According to DFT (r2SCAN), an O atom (bonded to 1 In and 3 Zn; to 1 In and 2 Zn without the defect; 2.75 Å from the defect) at interstitial H (charge -1; as H on metal; nearest metals Zn at 1.6 Å, In at 1.9 Å, Zn at 2.6 Å, Ga at 3.0 Å and In at 3.3 Å) in amorphous InGaZnO4 (a-InGaZnO4) (remark: not checked against measurements; a learned potential made the glass; usually not the lowest form at this charge; without the cell's charged background, about 0.2 eV higher per unit of positive charge; with the core hole its sign may differ) has an O 1s binding energy shift without final-state effects, relative to the O average in the defect-free film of -0.76 eV and a change in the atom's initial-state O 1s binding energy on introducing the defect of -0.02 eV.